We ran DFT-r2SCAN on neutral interstitial C in orthorhombic potassium niobium oxide (30 atoms per supercell, pure elements as reference) and found that its formation enthalpy is 4.9 eV.
When Ta₅Ru(110) in C2/m, monoclinic (thickness t = 9.2 Å) is calculated with DFT-r2SCAN, the workfunction is 3.8 eV.